GaBAl3O8 (space group Cm) / mBEEF (remark: doubtful: it includes the strain energy of another functional's geometry) / ΔHf: -2.7 eV/atom
orthorhombic Ag2Pt2Ga (space group Immm) / r2SCAN meta-GGA / ΔHf: -0.2 eV/atom
hexagonal Mo3Pt2 (space group P6_3/mmc) / DFT (PBEsol) / ΔHf: 0.6 eV/atom
tetragonal CaCuAs (space group I4_1md) / DFT (PBEsol) / ΔHf: -0.8 eV/atom